First-principles data

| Compound | Space group | System | Method | Remark | Result |
|---|---|---|---|---|---|
| Nb12MoAl3 | Pmmm | Ga substituting for Al (site 1 of 2), 1 in 6 | PET-OMat-S (machine-learned potential) | - | substitution energy E_sub -0.01 eV |
| ZnPd6Zr | P4/mmm | - | DFT (r2SCAN) | - | unit-cell parameter a 5.612 Å; unit cell dimension c 3.889 Å |
| In4AuAg5Sb4 | P-1 | - | vdW-DF-C09 | doubtful: it includes the strain energy of another functional's geometry | formation energy from the elements 0.06 eV per atom |
| 3R-AlCuO2 | - | Pb_Cu, 11.1% Pb | DFT (PBEsol) | - | calculated occupied-unoccupied gap 0.000 eV |
| YCuMo2O8 | P-1 | - | G0W0+BSE | - | lowest direct exciton binding energy 0.480 eV |
| CoSbS | P21/c | - | DFT (r2SCAN) | - | formation energy from the elements -0.38 eV per atom |
| ordered CdS0.6Te0.4(11-20) surface | R3m | 6.4 Å film | HISS | - | E_vac − E_VBM 6.28 eV |
| SnMnSr3O7 | I4mm | - | DFT (r2SCAN) | not the ground state | calculated energy gap 0.00 eV |
| Ba2F2BrI | P4mm | neutral Ba vacancy (site 1 of 2), 24-atom cell | DFT (r2SCAN) | - | calculated largest energy gap near the Fermi level 3.189 eV; calculated occupied-unoccupied gap 0.922 eV |
| ZnTa2Ti2 | Fmmm | - | hybrid DFT (HSE06) | - | density of electronic states g(E) within roughly 0.2 eV on either side of the Fermi level 0.747 states/eV per atom |
| V6CoPd | Pm-3 | - | rSCAN | - | density of electronic states g(E) within roughly 0.4 eV on either side of the Fermi level 1.211 states/eV per atom |
| Al6Cu2RuW | C2 | Au_Cu (14-fold site), 1 in 6 | BEEF-vdW | - | density of electronic states g(E) within roughly 0.4 eV on either side of the Fermi level 0.460 states/eV per atom |
| RhCoP | P4/nmm | (100) surface, 3.5 Å film | r2SCAN+rVV10 | - | density of electronic states g(E) within roughly 0.2 eV on either side of the Fermi level 0.526 states/eV per atom; spin polarization near the Fermi level -23.04 %; maximum site-projected spin moment 1.161 μ_B |
| Zn4Mg2S3Se3 | Cm | Va_Zn^0 (site 4 of 4), 24-atom cell | hybrid DFT (HSE06) | - | calculated largest energy gap near the Fermi level 2.172 eV; calculated occupied-unoccupied gap 0.000 eV; total magnetization of the cell 2 μ_B; maximum site-projected spin moment 0.379 μ_B |
| Os7Sc4Ge6 | Im-3m | Ti_Sc, 1 in 8 | DFT (r2SCAN) | - | substitution energy E_sub 0.39 eV |
| ordered Sc2Cd0.5Zn0.5O4 | F-43m | - | N12-SX | - | calculated largest energy gap near the Fermi level 4.843 eV; calculated occupied-unoccupied gap 4.843 eV |